Simulation summary

formula; space group; system; functional; remark; quadrupole coupling eQVzz/h of ⁴⁷Ti [MHz]
rutile titania; P4_2/mnm, tetragonal; H_i-H_i associate, charge 0, spin 1, about C1 symmetry, nucleus: Ti with 6 O at 1.99 to 2.04 Å, 7.49 Å from the atom with the most spin; r²SCAN on HSE06 geometries; not checked against measurements; 12.9